PBEsol ΔSCF on r2SCAN+rVV10 geometries run on Cu(111) (clean surface), surface Cu atom (bonded to 9 Cu, and to P of the adsorbate; 0.1 Å above the adsorbate-free surface's top heavy atom) beside intact adsorbed PMe3, 1.14 nm⁻² coverage (remark: its lab check passed, but had no case like this) finished: binding energy Eb of the copper 2p3/2 level with respect to the Fermi energy after calibration to one experimental line = 933.10 eV, Cu 2p3/2 core-level shift with respect to the substrate line = 0.29 eV